{"compound": "MoO2I2* → MoO2I* + I* on Mo(321) precovered with 7.2 CO/nm²", "system": "1.11 nm² cell", "method": "harmonic transition-state theory on optB88-vdW//rev-vdW-DF2", "remark": "the same calculation in rev-vdW-DF2 missed its lab check on clean surfaces' barriers; the saddle has no imaginary mode on a rigid slab; the surface itself rearranges; the layer rearranges into a higher form than its reference, and a lower one may exist; may be too fast, as any rise to the separated fragments isn't counted", "log10 of the reactive uptake coefficient at 300 °C, excluding site blocking by the layer": 0.0}
{"compound": "MoN", "space_group": "Pnma", "system": "vacancy-mediated gold diffusion, on Mo's site, paired with a vacancy of Mo, axes b < c < a, rich limits set by the pure elements or spontaneous vacancies, ignoring other compounds", "method": "PBEsol on r²SCAN geometries", "remark": "the same calculation in r2SCAN missed its lab check; the perfect host can distort, which makes this less sure; a structure wasn't relaxed in its final electronic state; diffusion in real samples may be far faster", "activation energy of diffusion with equilibrium vacancies, Mo-rich [eV]": 3.53, "activation energy of diffusion with equilibrium vacancies, N-rich [eV]": 2.46}
{"compound": "a-In–Ga–Zn–O with cation ratio In:Ga:Zn = 2:1:2", "system": "O atom (bonded to 2 In and 1 Ga; 3.39 Å from the defect) at interstitial H (charge -1; as a hydroxyl; nearest metals In at 2.6 Å, In at 2.6 Å, Zn at 2.8 Å, In at 2.9 Å and Zn at 3.1 Å)", "method": "LAK on r²SCAN geometries", "remark": "such values missed their lab check; a learned potential made the glass; it may ionize in a larger cell; metals trap two of the electrons, and in HSE06 such forms are almost never as stable as charge +1", "C_Q(¹⁷O) [MHz]": 4.00}
{"compound": "one Cl atom replacing one O atom in a-InGaZnO4 at a reduced density of 5.53 g/cm³", "system": "mean over sites", "method": "DD-PBE0", "remark": "a learned potential made the glass; not checked against measurements; some of its traps are shallow in r2SCAN, and may ionise in a larger cell", "(1+/1-) CTL below the CBM [eV]": 0.05}
{"compound": "gas-phase electron-impact dissociative ionization of V(tBu)Cl3 to VCl3 + tBu⁺ + 2 e⁻", "method": "ωB97M-V//ωB97X-D3(BJ)", "remark": "not checked against measurements", "thermochemical threshold at 0 K [eV]": 8.18}
{"compound": "amorphous In-Ga-Zn oxide (In:Ga:Zn = 1:1:4)", "system": "In atom (bonded to 6 O; 3.90 Å from the defect) at an O vacancy (charge +2; the missing O was bonded to 1 In and 3 Zn; nearest metals Zn at 1.8 Å, Zn at 2.0 Å, Zn at 2.2 Å, In at 2.4 Å and Ga at 3.5 Å)", "method": "HSE06 on r²SCAN geometries", "remark": "such values missed their lab check, which had only other elements; a learned potential made the glass; the sign means little, as η is near 1", "C_Q(¹¹⁵In) [MHz]": 158}
{"compound": "F-Si(110) surface with each top Si atom singly terminated", "system": "etch step (*Si)(*SiF)SiF2 + HCl(g) → (*Si)SiClF2 + *SiHF (HCl breaking the Si-Si chain bond; once the site has reacted with 1 F2), 1.25 nm² cell", "method": "RPBE//r²SCAN+rVV10", "remark": "not checked against measurements", "E_ads of the reactant (negative if bound) [eV]": 0.09, "reaction energy from separated reactants to product [eV]": 0.53}
{"compound": "the aqueous cleavage of the Y-O bond of YF2(H2O)-OY(OH)2(H2O) (a cluster model of Y2O3) by H3PO4", "system": "3 further explicit waters, etchant at 1 mol/L, a path on which the metal first binds the new group", "method": "PBE0-D3(BJ)/SMD//B3LYP-D4", "remark": "this method missed its lab check; in ωB97M-V/SMD it lies below a neighboring minimum, so is no barrier from that side; includes the metal's uptake of water; the metal may hold too few waters; forms with a further bridge, which can be much lower, were left out", "ΔG(TS3, Y–O cleavage) vs. separated reactants at 25 °C [kJ/mol]": -124.6}
{"compound": "cobalt interstitial in amorphous GeS2", "system": "charge +1, Fermi level at mid-gap, mean over cells' lowest sites", "method": "r2SCAN", "remark": "not checked against measurements; a learned potential made the glass; the guest binds to a flaw of the glass in some cells; charge or spin leaves the guest in some cells", "solution energy with respect to elemental bulk Co [eV]": 0.29, "formation energy with μ_Co set to the energy of an isolated Co atom [eV]": -4.33}
{"compound": "Te-substituted 2H-MoSe2 (P63/mmc, 1% of Se replaced, N_Te = 3.2×10²⁰ cm⁻³)", "system": "bulk layered crystal, periodic array of neutral dopants, at the undoped r2SCAN+rVV10 lattice, no spin-orbit coupling", "method": "r²SCAN on r²SCAN+rVV10 geometries", "remark": "not checked against measurements", "computed host bandgap before doping [eV]": 0.998, "computed doped-supercell band gap (filled to empty bands, sampled k-points) [eV]": 0.990}
{"compound": "a shorted capacitor of polar (Pca21) Hf0.5Zr0.5O2 (001) between Ti-ended TiN(111) electrodes", "system": "8 cation planes thick, ordered alloy, rock-salt TiN strained to fit the film, abrupt single-domain model, polarization counted from cubic fluorite, with W in place of the metal of the electrode's first plane at its top interface, polarized toward the top interface, at the interface that the polarization points toward", "method": "r²SCAN+rVV10", "remark": "not checked against measurements", "film–electrode spacing, measured from the outermost cations to the first electrode plane [angstrom]": 2.55, "first-layer buckling of the electrode [angstrom]": 0.36, "net Bader charge on the half of the electrode adjacent to the interface [e/nm²]": 0.23, "average net charge on the film's outermost oxygen atoms from Bader analysis [e]": -1.26, "height of the film's outermost O atom relative to its last cation plane [angstrom]": 0.48}
{"compound": "Al diffusion in bulk hcp Ru", "method": "PBEsol", "remark": "the same calculation in r2SCAN missed its lab check", "migration energy of the substitutional aluminum–ruthenium vacancy complex [eV]": 2.23}
{"compound": "splitting of surface-bound SiH3CH3 into surface-bound SiH2CH3 and H on the Co/Si-terminated (100) face of CoSi already carrying 3.4 CH2CHCH2 adsorbates per square nanometer", "system": "1.17 nm² cell", "method": "optB88-vdW//rev-vdW-DF2", "remark": "not checked against measurements; the layer rearranges into a higher form than its reference, and a lower one may exist", "ΔE_rxn (species adsorbed separately) [eV]": 0.05}
{"compound": "zinc-blende GaAs", "space_group": "F-43m", "system": "Cu_Ga-B_Ga pair, charge 0, atom: B with 4 As at 2.13 to 2.18 Å, part of the defect", "method": "r2SCAN", "remark": "the ground state's spin is unsure", "QTAIM atomic charge of B in the ground state [e]": 0.23}
{"compound": "4H-SiC", "space_group": "P63mc", "system": "C_i-Al_Si pair, 4H polytype, charge +3, Cs symmetry, local vibrational mode: the 7th highest of 7 found about its light atoms, shared by the defect's Al and C, in a phonon gap", "method": "r2SCAN", "remark": "its lab check passed, but had no case like this; further local modes may be missing", "Δν_harm (¹²C→¹³C, one C at 2.12 Å from defect Al) [1/cm]": -8.8}
{"compound": "three-pulse ALD cycle of NiCp2 then O2 then NH3 depositing Ni thermally on Ni(111)", "system": "doses: 10 Pa for 2 s then 100 Pa for 10 s then 100 Pa for 10 s, with 5 s purges", "method": "a mean-field microkinetic model on RPBE//rev-vdW-DF2 (worse than guessing on published processes)", "remark": "this model missed its lab check; the model has no sink for the precursor's carbon, so any that stays limits growth; saturation is unsure, as dense layers rebuild the surface; no growth of Ni, with solid NiO favoured; that may be false, as this functional puts deposition too far uphill", "net Ni GPC at 100 °C [atoms/nm²]": 0.00, "net Ni GPC at 200 °C [atoms/nm²]": 0.00}